First-principles data

α-cristobalite SiO₂(101) at a single-silanol coverage of 4.9 groups/nm², etch step (*O)SiF3 + HCl(g) + NH3(g) → *OH + NH3(g) + SiClF3(g) (HCl breaking the last Si-O back bond, with NH3 as the proton's relay; once the site has reacted with 2 HF), supercell cross-section 1.63 nm² by HSE06-D3(BJ)//r2SCAN+rVV10 (remark: not checked against measurements; a better way to the gas may need less) => product desorption energy (total for both gas molecules) 1.14 eV
GaN(0001), with H on three in four of the top Ga atoms, recoil ejection of N from the surface, N recoil perpendicular to and away from the surface, site 2.31 Å below the outermost atom, 4 N–Ga surface bonds, cell area 1.05 nm², 0 K by PBEsol on r2SCAN geometries (remark: not checked against measurements) => vertical dissociation energy for removing a neutral nitrogen atom at fixed geometry 8.70 eV
ordered Hf₀.₅Zr₀.₅O₂ [No. 7], oxygen-site nitrogen neighboring hafnium-site silicon, polar orthorhombic phase, Hf and Zr in alternate (001) planes, charge +3, at a 3-fold site of O, C1 symmetry, atom: the defect's Si, with 4 O and 1 N as neighbours by DFT (r2SCAN) => Einstein wavenumber ν̃_E in the stiffest direction with the remaining atoms held fixed 631 cm⁻¹, middle principal Einstein frequency of the atom with the rest of the lattice held fixed 550 cm⁻¹, ν̃_E (softest axis, all other atoms fixed) 467 cm⁻¹
bixbyite La₂O₃, interstitial fluorine atom by DFT (r2SCAN) => Bader charge on F for defect charge state q = -1 -0.83 e
gallium zinc oxide (amorphous, 5 Ga per 1 Zn), O atom (bonded to 2 Ga and 1 Zn; 3.04 Å from the defect) at an O vacancy with one H 2.9 Å away (charge -1; as H on metal; the missing O was bonded to 3 Ga; the metals nearest to the vacant site are Ga at 1.6 Å, Ga at 1.6 Å, Ga at 2.1 Å, Ga at 3.4 Å and Ga at 3.4 Å) by HSE06 on r2SCAN geometries (remark: such values missed their lab check; a learned potential made the glass; metals trap two of the electrons) => C_Q (e²qQ/h) of ¹⁷O 4.51 MHz
p(2×2) asymmetric-dimer reconstruction of clean Ge(100), C atom (bonded to 2 H, O and C; one of 4 alike) of intact adsorbed Si(OEt)4, at a coverage of 0.78/nm² by HSE06 ΔSCF on r2SCAN+rVV10 geometries (remark: not checked against measurements) => ΔE_B C 1s (ref. C bonded to 2 H, O and C in gaseous TEOS) -0.25 eV
rock salt Zn0.67Mg0.33O with Se on 2.08% of the anion sites, no applied stress, one SQS realization with cell contents Zn₃₂Mg₁₆O₄₇Se by DFT (PBEsol) (remark: not checked against measurements) => a 4.277 Å
reaction Al(C2H5)3* → Al(C2H5)2* + C2H5* on Al-terminated θ-CuAl2(001) precovered with 2.2 Me-amd per nm², 1.83 nm² cell, Me-amd: N,N'-dimethylacetamidinate by rev-vdW-DF2 (remark: this method missed its lab check on clean surfaces' barriers; the layer has a lower arrangement that the search missed; the barrier may be too high, as the path starts above the reactants' lowest state; the saddle has no imaginary mode on a rigid slab; the layer rearranges into a higher form than its reference, and a lower one may exist; the clean surface's cell may differ in width) => ΔE_a,app (covered − clean), with gas-phase reference states 0.43 eV
InGaZnO₄ (amorphous, low density, 5.24 g/cm³), Zn atom (bonded to 3 O; to 4 O without the defect; 3.61 Å from the defect) at interstitial H (charge -1; as a hydroxyl; nearest metals Zn at 2.6 Å, In at 2.7 Å, Ga at 3.4 Å, Ga at 3.5 Å and Zn at 3.6 Å) by DFT (r2SCAN) (remark: not checked against measurements; a learned potential made the glass; metals trap two of the electrons, and in HSE06 such forms are almost never as stable as charge +1; includes a lasting rearrangement of the glass; without the cell's charged background, about 0.2 eV higher per unit of positive charge; with the core hole its sign may differ) => initial-state Zn 1s binding energy relative to the average for zinc in the defect-free film 0.73 eV, defect-induced initial-state shift in the Zn 1s binding energy of the same atom 0.94 eV
indium gallium oxide (amorphous, 1 In per 5 Ga), O atom (bonded to 1 In and 2 Ga; 3.58 Å from the defect) at an O vacancy holding two H (charge 0; as two H on metals; the missing O was bonded to 1 In and 2 Ga; nearest metals Ga at 1.6 Å, Ga at 2.1 Å, In at 2.4 Å, Ga at 3.2 Å and Ga at 3.6 Å) by HSE06 on r2SCAN geometries (remark: such values missed their lab check; a learned potential made the glass) => C_Q (e²qQ/h) of ¹⁷O 5.16 MHz
B₂H₆ on the clean wurtzite ZnO(101̄0) surface, coverage 0.75 per nm², reacted: 1 of its B on 1 O, 1 of its H on 1 Zn, 1 of its B on 1 Zn, rearranged, and in the adsorbate 1 B-H bond opened by rev-vdW-DF2//r2SCAN+rVV10 (remark: not checked against measurements; other products may be lower) => energy change on reactive adsorption of the gas-phase molecule (negative if exothermic) -1.56 eV
monoclinic HfO₂, hafnium-site scandium neighboring an oxygen vacancy defect, charge +2, spin 1/2, on the O site with 3 Hf at a mean 2.08 Å, about C1 symmetry, nucleus: O with 3 Hf at 2.04 to 2.19 Å, 2.56 Å from the atom with the most spin by hybrid DFT (HSE06) => integrated p spin density inside the atomic PAW sphere 0.088 electrons
fluorinated alpha-Al₂O₃(0001), 15.3 F/nm², ligand transfer F* + AlCl(CH3)2 → CH3* + AlFCl(CH3), which hands CH3 to a top Al atom (originally bonded to 3 O and 3 F; already with 1 CH3 in place of as many F), 1.37 nm^2 surface supercell by r2SCAN+rVV10 (remark: not checked against measurements; a surface atom is also pulled from its site; other bonds change too; the product has a lower form) => energy change of reaction, separated reactants to products after desorption 1.90 eV, ΔE_des of the gaseous product 1.44 eV
free-standing Hf₀.₅Zr₀.₅O₂ slab (parent phase: monoclinic P21/c, orientation: (111), cation layers: 6), Hf and Zr in alternate planes, bare, doped with 1 La for Hf and 1 interstitial H per 49 Å² cell, dopants in the second cation layer by r2SCAN+rVV10 (remark: not checked against measurements) => E_sol (from H₂O and hexagonal La₂O₃, releasing m-HfO₂) -0.177 eV per La, change in the vacuum level difference across the slab relative to the undoped slab (surface closer to the dopants minus surface farther away) -0.01 eV
reaction Ru(dmpd)2* → Ru(CH₃C(CH)CHC(CH₂)CH₃)(dmpd)* + H* on Ru(101̄5) precovered with 5.9 CO per nm², 1.69 nm² cell, dmpd: 2,4-dimethylpentadienyl by RPBE//rev-vdW-DF2 (remark: it binds differently on the clean surface) => ΔE_a,app (covered − clean), with gas-phase reference states 2.65 eV
the gas-phase dissociation CoH(iPr-amd) → CoH + iPr-amd, iPr-amd: N,N'-diisopropylacetamidinato by PBE0-D3(BJ)//ωB97X-D3(BJ) (remark: not checked against measurements; the double hybrid and the other functionals disagree) => bond dissociation energy at 0 K 3.57 eV
N3≡Ga• + OH near the polar-face Si₃N₄/Al₀.₂₅Ga₀.₇₅N interface, site in Al₀.₂₅Ga₀.₇₅N, distance to interface 1 = 0.6 Å, Al₀.₂₅Ga₀.₇₅N(0001) metal face next to Si₃N₄ by TASK (remark: one site in one model; shallow levels aren't counted; a lower structure may be missing; the passivant also bonds to other atoms; the carrier is trapped on other atoms nearby; its depth differs with its charge) => equilibrium charge state with E_F = E_VBM of Al₀.₂₅Ga₀.₇₅N 2 e, stable charge state at the CBM of Al₀.₂₅Ga₀.₇₅N 0.00 e
WC [No. 187], carbon-site gallium, chemical-potential range limited by precipitation of the pure elements or by vacancies forming spontaneously, without other compounds as competing phases by PBEsol on r2SCAN geometries (remark: not checked against measurements) => dissolution energy of Ga from bulk Ga (W-rich) 5.32 eV, dissolution energy of Ga from bulk Ga (C-rich) 5.81 eV
amorphous 1:1:4 indium-gallium-zinc oxide, Zn atom (bonded to 5 O; 2.59 Å from the defect) at an O vacancy holding two H (charge +2; as one H on metal and a hydroxyl; the missing O was bonded to 2 In and 2 Zn; nearest metals In at 1.9 Å, Zn at 2.1 Å, Zn at 2.2 Å, Ga at 3.1 Å and In at 3.2 Å) by DFT (r2SCAN) (remark: not checked against measurements; a learned potential made the glass; without the cell's charged background, about 0.2 eV higher per unit of positive charge; with the core hole its sign may differ) => initial-state Zn 1s binding energy relative to the average for zinc in the defect-free film 0.31 eV, defect-induced initial-state shift in the Zn 1s binding energy of the same atom 0.20 eV
amorphous 5:1:6 indium-gallium-zinc oxide, In atom (bonded to 4 O and 1 H; to 5 O without the defect; 1.88 Å from the defect) at an O vacancy holding one H (charge -1; as H on metal; the missing O was bonded to 3 In and 1 Zn; nearest metals Zn at 1.7 Å, In at 1.9 Å, In at 2.7 Å, Zn at 3.1 Å and In at 3.2 Å) by HSE06 on r2SCAN geometries (remark: such values missed their lab check, which had only other elements; a learned potential made the glass; metals trap two of the electrons, and in HSE06 such forms are almost never as stable as charge +1) => C_Q (e²qQ/h) of ¹¹⁵In 237 MHz
Y on Hf's site near the interface of amorphous HfO2 on amorphous InGaZn4O7, 0.7 Å into the amorphous HfO2 from interface 1, at a site bonded to 5 O by hybrid DFT (HSE06) (remark: one site in one model; involves a charge at which the stack's own anions bond to each other; this method missed its lab check) => (+1/-1) charge transition level above the a-InGaZn₄O₇ VBM 1.65 eV, conduction band minimum of amorphous InGaZn₄O₇ minus the (+1/-1) charge transition level 0.82 eV, (+1/-1) charge transition level above the a-HfO₂ VBM 1.38 eV, conduction band minimum of amorphous HfO₂ minus the (+1/-1) charge transition level 4.18 eV
(111) face of bare aluminum, ordered monolayer of the phosphonic acid C11H26NO3P (R-PO(OH)2 → RPO3H* + ½ H2, R = 11-aminoundecyl), Γ = 4.84 molecules nm⁻², 1/cell by rev-vdW-DF2 (remark: this kind of calculation missed its lab check; such changes were mostly too negative; a thicker slab binds a little more weakly) => work function change upon coating -2.21 eV
wurtzite AlN [P63mc], Cl on N's site, net spin 1 μB at charge +1 and 0 μB at charge 0, in a metastable form at charge 0 by HISS (remark: such values missed their lab check) => vertical photoionization energy for electron emission from charge state 0 2.09 eV, vertical emission energy for radiative hole capture at charge state 0 4.52 eV
c-BN, nitrogen-on-boron antisite defect, charge +1, spin 1/2, about C3v symmetry, nucleus: N with 4 B at 1.55 to 1.57 Å, 2.4 Å from the atom with the most spin, mean of 3 alike by hybrid DFT (HSE06) => isotropic hyperfine parameter A_iso of ¹⁴N 6.17 MHz, axial part b of the ¹⁴N hyperfine interaction (A∥ = a_iso + 2b) 1.43 MHz, C_Q(¹⁴N) -0.17 MHz, asymmetry parameter η 0.23, net unpaired spin inside the atomic Voronoi polyhedron 0.022 electrons, s contribution to the site's PAW-sphere spin magnetisation 0.002 electrons
diamond (C), selenium at a substitutional site, charge -1, spin 1/2, about Cs symmetry, nucleus: C with 4 C at 1.51 to 1.55 Å, 3.78 Å from the atom with the most spin, mean of 2 alike by DD-PBE0 on HSE06 geometries (remark: this charge is never the stable one; probably depends on the cell's size) => carbon-13 contact hyperfine coupling 26.0 MHz, anisotropic ¹³C HFC A_aniso (A∥ = A_iso + 2A_aniso) 1.00 MHz, net unpaired spin inside the atomic Voronoi polyhedron 0.012 electrons
indium gallium oxide (amorphous, 2 In per 1 Ga), Ga atom (bonded to 5 O; 4.00 Å from the defect) at an O vacancy (charge +2; the missing O was bonded to 2 In and 1 Ga; nearest metals In at 2.2 Å, In at 2.2 Å, Ga at 2.9 Å, In at 3.1 Å and Ga at 3.2 Å) by DFT (r2SCAN) (remark: such values missed their lab check; a learned potential made the glass) => quadrupole interaction constant C_Q of the ⁷¹Ga nucleus -20.6 MHz, electric field gradient asymmetry parameter 0.23
gas-phase addition Mo((CH3)3CN)2Cl2 + SiH4 → Mo((CH3)3CNH)((CH3)3CN)(SiH3)Cl2 by transition-state theory with Eckart tunneling on PW6B95-D3(BJ)//ωB97X-D3(BJ) (remark: not checked against measurements; may be far slower at low pressure) => log₁₀[k_∞(100 °C)/(cm³ molec⁻¹ s⁻¹)] -30.4, log₁₀[k_∞(200 °C)/(cm³ molec⁻¹ s⁻¹)] -27.0, log₁₀[k_∞(300 °C)/(cm³ molec⁻¹ s⁻¹)] -24.6, log₁₀[k_∞(400 °C)/(cm³ molec⁻¹ s⁻¹)] -23.0
Pca2_1 Hf₀.₅Zr₀.₅O₂ (111) slab in vacuum (6 cation layers), polar axis c, Hf and Zr in alternate planes, with 1 × (OH⁻ added on the positive face and H⁺ added on the negative face), doped with 2 Gd for Hf and 1 O vacancy per 45 Å² cell, dopants in the outermost cation layer at the polarization's negative face by LDA on r2SCAN+rVV10 geometries (remark: the same calculation in r2SCAN+rVV10 missed its lab check; includes a lasting rearrangement of the host; the doped film is only metastable with the dopants in the middle) => energy change on dopant segregation from the film center (negative if energetically preferred) -0.716 eV per Gd
C diffusion along the Σ9 (114)[1-10] symmetric tilt grain boundary in fcc Ir by RPBE (remark: the same calculation in r2SCAN missed its lab check) => ΔE for moving the solute from its most stable bulk Ir site to the segregation site (negative = downhill) -1.56 eV
gas-phase dissociative ionization e⁻ + AlMe2(OSiMe3) → AlMe(OSiMe3) + CH3⁺ + 2 e⁻ by CCSD(T)//ωB97X-D3(BJ) (remark: not checked against measurements) => 0 K thermochemical limit for the reaction 13.35 eV
polar Pca2₁ phase of ZrO₂ with 6.25 cat.% Ce, (111)-oriented film at +1% epitaxial strain, biaxial, one Zr₃₀Ce₂O₆₄ special quasirandom structure, uniform switching in which polar layers become spacers and vice versa by DFT (PBEsol) (remark: not checked against measurements) => activation barrier for ferroelectric switching 27.6 meV per formula unit, relative energy of the reversed state (initial state = 0, dopants not redistributed) 0.0 meV per formula unit, half the switched polarization along c 49.1 μC cm⁻²
TiN [No. 225], close-packed A-type ledge, whose riser is a square microfacet, on the (111) face (titanium termination), unreconstructed single-height step, (112) vicinal with 6.9 Å terraces, PBEsol 2nd-most-stable edge at midpoint μ, minimum coordination 3 at Ti, surplus of 0.33 N atoms per period over bulk plus terraces by DFT (PBEsol) (remark: the same calculation in r2SCAN+rVV10 missed its lab check; the unreconstructed terrace may be unstable against steps) => step energy per repeat unit at the midpoint of the pure-element chemical potential limits -414 meV, step energy per unit length at chemical potentials midway between the pure-element limits -139.1 meV/Å, formation energy per step period at the chemical potential of elemental titanium 234 meV, formation energy per step period at the chemical potential of elemental nitrogen -1062 meV